DFT results

| Compound | Space group | Case | Method | Remark | Result |
|---|---|---|---|---|---|
| CeAg2As2 | No. 164 | - | r2SCAN meta-GGA | doubtful | electron band mass 6.91 m0 |
| ordered W0.375Mo0.625N | No. 8 | biaxially strained by +1% in the (001) plane | DFT (PBEsol) | - | density of states N(E) averaged over approximately EF ± 0.4 eV 0.384 states/eV per atom; elastic strain energy 3.388 meV per atom; mean biaxial stress (tension positive) 5.239 GPa |
| Al3ScO6 | No. 148 | - | HSE03 | - | calculated minimum direct energy gap 6.913 eV |
| ordered InP0.5As0.5 | No. 8 | - | DFT (PBEsol) | - | shortest As–neighbor distance in the first coordination shell 2.609 angstrom; longest As bond length in the first coordination shell 2.635 angstrom |
| Pd2PtCo2Si5 | No. 99 | - | DFT (PBEsol) | - | average volume per atom 12.5 Å³ per atom |
| CuNi4Co3 | No. 156 | biaxially strained by -3% in the (10-10) plane | MACE-MPA-0 (machine-learned potential) | - | elastic strain energy 23.25 meV per atom; mean biaxial stress (tension positive) -11.87 GPa |
| Al4NiPtCo2 | No. 123 | - | revTPSS | doubtful: it includes the strain energy of another functional's geometry | E_f -0.69 eV/atom |
| ordered Hf0.2Zr0.8O2 | No. 166 | at p = 20 GPa | DFT (PBE) | - | electron band mass 0.78 m0 |